Calculated properties

Calculations on MgCN2 (space group R-3m) with AM05 yield a theoretical bandgap of 3.71 eV.